Computed values

## CsTlTiCl₆ [P3m1]
PET-MAD-S 1.6 (machine-learned potential) results
lowest optical phonon at the zone centre (negative if imaginary): 28.19 cm⁻¹

## wurtzite GaP
DFT-PBEsol results
remark: doubtful
static dielectric constant: 12.3
expt.: GaP (cubic, F-43m): static permittivity = 11.1

## Cu₆AlSn [Pmm2], under uniaxial strain of -1.5% in the [001] direction
DFT-PBEsol results
theoretical band gap: 0.00 eV

## GeSiO4 [Cmmm]
vdW-DF-cx results
hole mass (harmonic mean over directions): 1.272 m_e